Simulation summary

| Crystal | Space group | System | Theory | Volume per atom [Å³ per atom] |
|---|---|---|---|---|
| TaNbS3Se | P3m1 | -0.8% biaxial strain in the (0001) plane | PBE+D3(BJ) | 19 |
| Ta2AsP | Imm2 | - | r2SCAN | 17 |
| ordered Hf0.5Zr0.5Ta1.5Nb0.5C3 | Cm, No. 8 | +0.75% uniaxial strain along [001] | SevenNet-0 (machine-learned potential) | 12 |
| ordered Sn0.25Si0.75 | Pmn21, No. 31 | - | GFN1-xTB (tight binding) | 24 |